Simulation summary

According to DFT (LDA), a sheet of ordered WSe0.5Te1.5 in C2/m, No. 12 (2-layer) has an electron affinity of 3.85 eV. According to SCAN, a (001) slab of magnesia (MgO) in Fm-3m, No. 225 (6.3 Å slab) has an electron affinity of 1.42 eV. Experimentally, MgO (rocksalt, Fm-3m) has an electron affinity of 0.85 eV (300 K). According to HSE06@PBE, the (010) surface of Cd3ZnSe2Te2 in Cm (6.6 Å film) has an electron affinity of 3.76 eV. According to DFT-PBE, a (100) slab of stishovite (silicon dioxide) in P4_2/mnm, No. 136 (10.6 Å slab) has an electron affinity of 4.03 eV. In the lab, SiO2 (amorphous) shows an electron affinity of 0.9 eV (298 K). According to DFT-PBE, the (100) surface of InAlO3 in C2/m (6.3 Å film) has an electron affinity of 4.09 eV. According to HSEsol, a (11-20) slab of wurtzite cadmium(II) oxide (7.3 Å slab) has an electron affinity of 5.03 eV. According to PBEsol+SOC, a sheet of WS2 has an electron affinity of 3.84 eV. At the DFT-PBE level, a (001) slab of GdFeO3-type barium zirconium sulfide (6.9 Å slab) shows an electron affinity of 4.27 eV. According to DFT-PBE, a (010) slab of Al3P2As in Imm2, No. 44 (11.8 Å slab) has an electron affinity of 4.40 eV. At the DFT (LDA) level, a sheet of PAsO4 in Pnma (2 layers) shows an electron affinity of 4.83 eV. According to DFT-HSE06, a sheet of arsenic(III) telluride (As2Te3) has an electron affinity of 4.17 eV. According to DFT-PBE, a (110) slab of zinc-blende indium(III) antimonide (9.4 Å slab) has an electron affinity of 3.87 eV. When the (110) surface of InSb (F-43m) is measured, the electron affinity is 4.59 eV (single crystal, (110) face, photoelectric threshold minus gap). At the MS2 level, a (110) slab of cubic mercuric telluride in F-43m, No. 216 (6.9 Å slab) shows an electron affinity of 4.16 eV. In experiments on HgTe (F-43m), the electron affinity is 5.5 eV. At the DFT-PBE level, the (100) surface of Mg2SnSiN4 in I-4 (4.7 Å film) shows an electron affinity of 3.68 eV. According to DFT-PBEsol, a (010) slab of ordered Sn0.5Ge0.5Te in Cm, No. 8 (12.9 Å slab) has an electron affinity of 4.12 eV. According to revPBE+D3(BJ), the (11-20) surface of Al2PAs in R3m (6.0 Å film) has an electron affinity of 4.96 eV. At the RPBE level, the (010) surface of SnSi3 in Fmm2 (14.4 Å film, hydrogen-capped) shows an electron affinity of 3.59 eV. According to HSE06@PBE, a (110) slab of zinc-blende gallium(III) phosphide (15.4 Å slab) has an electron affinity of 4.00 eV. In experiments on it, the electron affinity is 3.45 eV (single crystal, (110) face, cleaved surface, approximate preliminary value, photoemission). At the DFT (LDA) level, a (11-20) slab of SnGeSSe in R3m, No. 160 (4.0 Å slab) shows an electron affinity of 4.01 eV. At the DFT-PBE level, a (11-20) slab of beta-sodium disulfide (4.5 Å slab) shows an electron affinity of 2.09 eV. At the SCAN level, a (100) slab of RbKS3 in Cmc2_1, No. 36 (11.0 Å slab) shows an electron affinity of 3.06 eV. At the DFT-PBEsol level, a (11-20) slab of LiSbTe2 in R-3m, No. 166 (4.3 Å slab) shows an electron affinity of 3.51 eV. At the r²SCAN+rVV10 level, a (010) slab of InScAl2O6 in P2_1/c, No. 14 (10.3 Å slab) shows an electron affinity of 3.65 eV. At the HSE06@PBE level, the (10-10) surface of 6H-ZnS in P63mc (10.8 Å film) shows an electron affinity of 3.59 eV. Experimentally, ZnS (phase not stated) has an electron affinity of 3.9 eV (300 K). At the PBE+D3(BJ) level, a (001) slab of rutile stannic oxide (9.7 Å slab) shows an electron affinity of 5.97 eV. Experimentally, SnO2 (P42/mnm) has an electron affinity of 4.8 eV. At the revPBE level, a sheet of As3SbSe3Te3 (remark: doubtful) shows an electron affinity of 4.58 eV. According to DFT-HSE06, a (11-20) slab of ScZnAlO4 in R3m, No. 160 (8.0 Å slab) has an electron affinity of 2.23 eV. According to PBE0@PBE, a sheet of In2AlGaSe2Te2 (remark: doubtful) has an electron affinity of 3.99 eV. At the HSEsol level, a sheet of antimony(III) selenide (Sb2Se3) in Pnma, No. 62 (1 monolayer) shows an electron affinity of 4.31 eV. As measured, Sb2Se3 (Pnma) has an electron affinity of 4.15 eV. At the r²SCAN+D4 level, a sheet of BiSbSe2Te in R3m, No. 160 (3-layer) (remark: doubtful) shows an electron affinity of 4.65 eV. According to DFT-PBEsol, a sheet of ordered In0.5Ga0.5Se in R3m, No. 160 (2-layer) (remark: doubtful) has an electron affinity of 4.82 eV. According to DFT (LDA), the (11-20) surface of Na6SiTe in P-6m2 (10.6 Å film) has an electron affinity of 2.69 eV.